Within r²SCAN+rVV10, monoclinic Ag2CdSSe3Sn (Pc, #7) (temperature: 300) is found to have a lattice thermal conductivity along c at 300 K by the Boltzmann equation in r2SCAN of 0.43 W/(m K).
CaY2Te4 (P2/m) was studied in HSE06, where its computed least direct gap equals 1.28 eV, its computed band gap with spin-orbit coupling equals 0.97 eV, its density equals 4.97 g/cm³ and its energy above competing phases equals 10 meV/atom.
Within r2SCAN, NaI3O8 (P-4) is found to have a formation energy of -0.54 eV/atom.
Within HSE06, tetragonal Ba3Sn2 (P43212, #96) is found to have a lattice thermal conductivity along a at 300 K by the Boltzmann equation in HSE06 of 0.70 W/(m K), a lattice thermal conductivity along b at 300 K by the Boltzmann equation in HSE06 of 0.70 W/(m K), a lattice thermal conductivity along c at 300 K by the Boltzmann equation in HSE06 of 0.68 W/(m K), a free path beyond which half of the heat is carried at 300 K by the Boltzmann equation in HSE06 of 16.1 nm, a mean lattice thermal conductivity with one isotope of each element at 300 K by the Boltzmann equation in HSE06 of 0.70 W/(m K) and a share of the heat-carrying phonons' scattering that is by four-phonon collisions at 300 K by the Boltzmann equation in HSE06 of 7.2 %.
tetragonal B2MnV2 (P4/mbm, #127) was studied in r²SCAN+DMFT at 600 K with a fixed double counting, where its daylight transmittance of a metal's 10 nm film by DMFT equals 16 %, its paramagnet's gap in DMFT's optics equals 0.0 eV, its weight of the conductivity under 0.5 eV by DMFT, as a share of the bands' equals 93 %, its absorption coefficient at 5000 nm by DMFT equals 32.3 per μm, its reflectance at 5000 nm by DMFT equals 88 % and its solar absorptance of a flat surface by DMFT equals 39.9 %.
Within r2SCAN, Cu3VTe4 (P-43m) is found to have a lattice thermal conductivity along a at 300 K by the Boltzmann equation in r2SCAN of 6.37 W/(m K), a lattice thermal conductivity along b at 300 K by the Boltzmann equation in r2SCAN of 6.37 W/(m K), a lattice thermal conductivity along c at 300 K by the Boltzmann equation in r2SCAN of 6.37 W/(m K), a free path beyond which half of the heat is carried at 300 K by the Boltzmann equation in r2SCAN of 99.7 nm, a mean lattice thermal conductivity with one isotope of each element at 300 K by the Boltzmann equation in r2SCAN of 6.51 W/(m K) and a share of the heat-carrying phonons' scattering that is by four-phonon collisions at 300 K by the Boltzmann equation in r2SCAN of 11.9 %.
Cu2V2O7 (P-1) was studied in r²SCAN+U (remark: without scattering by spins), where its lattice thermal conductivity along a at 300 K by the Boltzmann equation in r2SCAN+U equals 3.25 W/(m K), its lattice thermal conductivity along b at 300 K by the Boltzmann equation in r2SCAN+U equals 2.23 W/(m K), its lattice thermal conductivity along c at 300 K by the Boltzmann equation in r2SCAN+U equals 2.59 W/(m K), its lattice thermal conductivity in its best direction at 300 K by the Boltzmann equation in r2SCAN+U equals 3.74 W/(m K) and its mean lattice thermal conductivity with one isotope of each element at 300 K by the Boltzmann equation in r2SCAN+U equals 2.78 W/(m K).
orthorhombic MoTa (Cmmm, #65) was studied in r2SCAN, where its bulk modulus equals 235 GPa.
hexagonal Ag4CdSr (P-6m2, #187) was studied in r2SCAN, where its root-mean-square Fermi velocity equals 8.93 10⁵ m/s, its plasma frequency along a equals 4.88 eV, its plasma frequency along b equals 4.88 eV and its plasma frequency along c equals 8.11 eV.
Ho2Be2SiO7 (P-421m) was studied in r2SCAN (remark: 4f moments left out), where its net magnetic moment equals 0.00 μB/atom.
Zn3BeSe4 (I-42m) (temperature: 300) was studied in Boltzmann equation in PET-MAD, on a structure that the potential relaxed and DFT didn't, where its mean lattice thermal conductivity at 300 K by the Boltzmann equation in a learned potential equals 16.54 W/(m K), its lattice thermal conductivity in its best direction at 300 K by the Boltzmann equation in a learned potential equals 17.06 W/(m K), its lattice thermal conductivity in its worst direction at 300 K by the Boltzmann equation in a learned potential equals 15.51 W/(m K), its ratio of the best direction's lattice thermal conductivity to the worst's at 300 K by the Boltzmann equation in a learned potential equals 1.10, its mean lattice thermal conductivity with one isotope of each element at 300 K by the Boltzmann equation in a learned potential equals 17.72 W/(m K) and its mean width of the phonons, as a share of their frequency, at 300 K by the Boltzmann equation in a learned potential equals 0.63 %.
Within HSE06, orthorhombic CuGaSTe (I212121, #24) is found to have a computed least direct gap of 1.32 eV.
Within r2SCAN, hexagonal Hf6RuSb2 (P-62m, #189) is found to have a bulk modulus of 133 GPa.
Within Boltzmann equation in r²SCAN+U, tetragonal La4Ni3O8 (I4/mmm, #139) is found to have a share of the lattice thermal conductivity that is tunnelling between modes at 300 K by the Boltzmann equation in r2SCAN+U of 9.00 % and a mean width of the phonons, as a share of their frequency, at 300 K by the Boltzmann equation in r2SCAN+U of 3.22 %.
monoclinic Cu2Ga2SSe3 (C2, #5) was studied in phonons at Γ and the response to a field (r²SCAN+rVV10), where its static permittivity, as AMSET was given it equals 11.1 and its polar phonon's effective energy equals 32 meV.
Within PBEsol, orthorhombic FeGeTa (Pnma, #62) is found to have a density of 12.46 g/cm³, an energy above competing phases of -46 meV/atom and a states at Fermi level of 0.82 per eV per atom.
Within HSE06, orthorhombic Cd3MgS4 (Pmn21, #31) is found to have a computed least direct gap of 2.78 eV.
rhombohedral InRb (R-3m, #166) was studied in r2SCAN, where its phonon-limited resistivity at 300 K along the best direction equals 64.71 μΩ cm.
trigonal HfN3Y2 (P-3m1, #164) was studied in r2SCAN, where its bulk modulus equals 204 GPa.
Within r2SCAN, corundum-type Mg4Ta2O9 (P-3c1) is found to have a net magnetic moment of 0.00 μB/atom.
Within r2SCAN, tetragonal Al8CoTi2 (P4/mmm, #123) is found to have a volume of 15.2 Å³/atom.
Cu3PS4 (Pmn21) was studied in r²SCAN+rVV10, where its shear modulus equals 39 GPa and its Young's modulus equals 103 GPa.
Within r2SCAN, a (110)-oriented monoclinic Cd2P3SbSn2 surface (C2, #5) is found to have a surface energy of 0.67 J/m2.
Within derived from AMSET without the carriers' screening of phonons (r²SCAN's bands fitted to HSE06's, with spin-orbit coupling), and from the phonons' Boltzmann equation (r²SCAN), kesterite Cu2GeS4Zn (temperature: 300) is found to have a peak figure of merit with electrons at 600 K for the lattice scaled from 300 K of 0.108.
Experimentally, Ge2In2O7 (C2/m) has a band gap of 4.43 eV. Within HSE06, thortveitite-type Ge2In2O7 is found to have a computed band gap of 3.86 eV.
hexagonal PuSi3V (P63/mmc, #194) was studied in r2SCAN, where its chroma C* equals 2, its lightness L* equals 75, its redness a* equals -2, its yellowness b* equals 1, its least plasma energy over polarisations equals 0.84 eV and its ratio of the second-greatest to the greatest of the three principal plasma energies equals 0.99.
Within r2SCAN, orthorhombic Mg2SSe2Zn (Cmc21, #36) is found to have a lattice thermal conductivity in its best direction at 300 K by the Boltzmann equation in r2SCAN of 11.17 W/(m K).
Within Boltzmann equation in r²SCAN, Hg2PbSiP4 (I-4) is found to have a share of the lattice thermal conductivity that is tunnelling between modes at 300 K by the Boltzmann equation in r2SCAN of 3.62 %, a ratio of the best direction's lattice thermal conductivity to the worst's at 300 K by the Boltzmann equation in r2SCAN of 1.26, a lattice thermal conductivity in its worst direction at 300 K by the Boltzmann equation in r2SCAN of 1.48 W/(m K), a mean width of the phonons, as a share of their frequency, at 300 K by the Boltzmann equation in r2SCAN of 1.62 % and a mean lattice thermal conductivity in r2SCAN at 300 K of 1.74 W/(m K).
Within r2SCAN, orthorhombic Ir2YZr3 (Pmc21, #26) is found to have a density of 9.67 g/cm³, an energy above competing phases of 19 meV/atom, a cohesive energy of 6.68 eV/atom and a states at Fermi level of 0.85 per eV per atom.
Within the Boltzmann equation for a metal (on r²SCAN's electron-phonon coupling, with PBEsol's spin-orbit correction), Sc3SnSb2 (Cmcm) (spin-orbit: if heavy) is found to have a phonon-limited resistivity at 300 K in r2SCAN, with any correction for spin-orbit coupling of 60.96 μΩ cm, a phonon-limited resistivity at 300 K along the best direction of 39.93 μΩ cm, a ratio of the highest to the lowest resistivity by direction of 2.24, a mean free path of electrons at 300 K in r2SCAN, with any correction for spin-orbit coupling of 9.0 nm, a Drude lifetime of the electrons at 300 K in r2SCAN, with any correction for spin-orbit coupling of 18.6 fs and a resistivity at 300 K of a square wire 8 nm wide in r2SCAN, with any correction for spin-orbit coupling of 69.6 μΩ cm.
orthorhombic Rh3TiZr2 (Immm, #71) was studied in r2SCAN, where its formation energy equals -0.88 eV/atom.
Within r2SCAN, Hf9Cr4Fe (P63/mmc) is found to have a ratio of the second-greatest to the greatest of the three principal plasma energies of 0.74, a share of sunlight that a flat surface absorbs of 42 %, a transmittance of daylight through a film 200 nm thick of 0.00 %, a plasmonic quality −ε1/ε2 at 555 nm of 0.06, a reflectance at 555 nm of 55 % and a contrast of the reflectance between polarisations at 555 nm of 3 points.